Calculated properties

| Compound | Symmetry | System | Theory | Remark | Result |
|---|---|---|---|---|---|
| ZrTi$_{4}$Ir(100) slab | C2/m | 12.1 Å thick film | r2SCAN meta-GGA | - | surface energy γ 2.44 J/m² |
| ZrNbMoN$_{3}$ | P$\bar{3}$m1 | neutral antisite Mo on the Nb sublattice (MoNb), 48-atom simulation cell | r2SCAN meta-GGA | - | mean outward NN displacement Δr around the defect -0.018 Å; maximum host-atom displacement Δr$_{max}$ 0.025 Å |
| Rb$_{2}$AgPS$_{4}$ | P$\bar{1}$ | neutral Rb vacancy (VRb) (7-fold site), relative to the pure elements, supercell of 32 atoms | GGA-PBEsol | - | formation enthalpy 3.22 eV |
| TaWS$_{3}$Se | Pm | neutral H interstitial ($\mathrm{H_{i}}$), relative to the pure elements, supercell of 24 atoms | MACE-MPA-0 (machine-learned potential) | doubtful: it includes the strain energy of another functional's geometry | formation enthalpy 0.05 eV |
| Ag$_{3}$ZnAl$_{6}$(10$\bar{1}$0) slab | P$\bar{3}$m1 | 10.2 Å thick film | HSE06 hybrid DFT | - | DOS within ~0.2 eV of E$_{F}$ 0.318 states/eV per atom |
| Sc2Pd4ZnIn | R-3m | Ag substituting for In, 1 in 4 | GAM | - | DOS within ~0.4 eV of E$_{F}$ 0.606 states/eV per atom |
| LuTlPo$_{2}$(11$\bar{2}$0) slab | R$\bar{3}$m | 13.2 Å thick film | GGA-PBEsol | - | valence band maximum below the vacuum level 4.16 eV |
| Ba$_{2}$GaAsO | P$\bar{1}$ | neutral Ga vacancy (VGa), relative to the pure elements, supercell of 30 atoms | PET-OMat-S (machine-learned potential) | - | formation enthalpy 0.81 eV |
| Ca$_2$O$_6$PdPt | P312 | - | HSE06 hybrid DFT | - | E$_{form}$ -1.52 eV atom⁻¹ |
| CoPtCu$_{2}$ | I4/mmm | - | EAM (force field) | - | atomic volume 11.8 Å³/atom |
| Heusler Co$_{2}$MnGa | Fm$\bar{3}$m | Ti on the Co site (TiCo), 1/16 substitution | r2SCAN meta-GGA | - | ΔE$_{sub}$ 0.10 eV |
| Sc4CuTe | P21/m | S substituting for Te, 1 in 4 | GGA-PBEsol | - | DOS within ~0.4 eV of E$_{F}$ 1.102 states/eV per atom |
| KBiO$_{2}$(100) slab | C2/c | 12.8 Å thick film | DFT-LDA | - | valence band maximum below the vacuum level 5.39 eV |
| RuIn2 | P4/mmm | Cd substituting for In, 1 in 16 | r2SCAN meta-GGA | - | ΔE$_{sub}$ 0.35 eV |
| Pt$_{4}$Sn(001) slab | Imma | 14.7 Å thick film | GGA-PBEsol | - | DOS within ~0.2 eV of E$_{F}$ 0.843 states/eV per atom |
| rhombohedral RbHS | R3m, #160 | potassium dopant on a rubidium site, 1/12 substitution | HSE06 hybrid DFT | - | calculated largest spacing between adjacent energy levels near the Fermi level 4.273 eV; calculated E$_{LUMO}$ − E$_{HOMO}$ 4.273 eV |